We ran rev-vdW-DF2//r2SCAN+rVV10 on NH2 adsorbate on an InP(100)-(2×2) slab ending in P dimers that each hold one H atom (0.72 intact molecules per nm²) (remark: not checked against measurements; a self-trapped state could be lower; the gap nearly closes, so it's sensitive to the cell and method; at best metastable, as a reacted form is lower in r2SCAN+rVV10) and found that its Ead (negative values indicate attraction to the surface) is -1.86 eV.

We ran RPBE//rev-vdW-DF2 on TiBr4 on aluminum-terminated γ-TiAl(110) with a pre-existing hydrogen coverage of 8.8 atoms per nm² (periodic surface cell of 1.37 square nanometres) (remark: the same calculation in rev-vdW-DF2 missed its lab check on clean surfaces) and found that its adsorption energy, with more negative values meaning stronger binding is -1.42 eV and its change in E_ads with respect to the pristine surface (positive = less strongly bound) is -0.24 eV.

We ran rev-vdW-DF2 on MoO2(acac)2 adsorbed on Mo(110) precovered with 14.3 Zn per nm² (1.75 nm² cell, acac: acetylacetonate) (remark: this method missed its lab check on clean surfaces) and found that its adsorption energy, with more negative values meaning stronger binding is -1.68 eV.

When adsorbed Cl atom on the Ru/Si-terminated RuSi(110) surface (CsCl-type lattice) pre-dosed with 14.4 F per nm² (periodic surface cell of 0.97 square nanometres) is calculated with optB88-vdW//rev-vdW-DF2 (remark: the same calculation in rev-vdW-DF2 missed its lab check on clean surfaces; the surface itself rearranges; the layer rearranges into a lower form than its reference; an adsorbed state may be short-lived; the layer has a lower arrangement that the search missed; the search may have missed a lower arrangement of the layer; may include a further rebuilding of the surface; the layer is metastable), the adsorption energy, with more negative values meaning stronger binding is -2.15 eV.

When IrF6 adsorbed on Si-terminated IrSi(011) (b < a < c) precovered with 7.6 Cl nm⁻² (periodic surface cell of 1.57 square nanometres) is calculated with RPBE//rev-vdW-DF2 (remark: the same calculation in rev-vdW-DF2 missed its lab check on clean surfaces), the adsorption energy, with more negative values meaning stronger binding is -0.38 eV.

We ran optB88-vdW//rev-vdW-DF2 on AlI3 on the Al/Ir-terminated (110) surface of IrAl at an initial CH2CHCH2 coverage of 2.9 nm⁻² (periodic surface cell of 1.02 square nanometres) (remark: the same calculation in rev-vdW-DF2 missed its lab check on clean surfaces) and found that its adsorption energy, with more negative values meaning stronger binding is -2.56 eV.

We ran HSE06-D3//r2SCAN+rVV10 on MoCl5 adsorbate on the (110) face of chlorinated rutile TiO2, 2.6 terminal Cl/nm² and 2.6 bridging Cl/nm² (0.87 intact molecules per nm²) (remark: not checked against measurements; depends on the slab's thickness) and found that its Ead (negative values indicate attraction to the surface) is -1.38 eV.

When TaF5 on Si-terminated TaSi2(10-12) with 3.9 preadsorbed N(CH3)2 per nm² (periodic surface cell of 1.53 square nanometres) is calculated with optB88-vdW//rev-vdW-DF2 (remark: the same calculation in rev-vdW-DF2 missed its lab check on clean surfaces), the adsorption energy, with more negative values meaning stronger binding is -0.46 eV.